Computed values

Q: What does HSE give for RbAgYCl6 (C2)?
A: The calculated Eg (direct) is 1.73 eV.

Task: estimate the HSE result for CoAuS₂ (R3̄m, rhombohedral).
Answer: calculated Eg (direct) 2.70 eV, calculated Eg^SOC 1.19 eV and calculated SOC-corrected minimum direct gap 2.69 eV

Task: estimate the HSE result for C₁₅H₈Cl₅NO (P1̄, triclinic).
Answer: calculated Eg (direct) 3.83 eV and calculated Eg^SOC 3.79 eV